Computed values

Compound & System & Functional & Remark & Activation energy of diffusion [eV] \\
\hline
one fluorine atom introduced into the amorphous W$_{36}$Si$_{14}$N$_{50}$ structure & mean of the supercells, without zero-point correction & RPBE on rescaled r2SCAN geometries & not checked against measurements; the glass itself settled at a site, which makes this unsure; a most stable site has a host atom moved to another place, and a lower one may have been missed; a cell of the glass isn't fully settled; the settled glass's own saddles weren't calculated, which makes the barrier unsure; an unconverged hop may be higher; for H in metallic glasses such barriers are mostly above the measured ones; a learned potential made the glass & 3.47 \\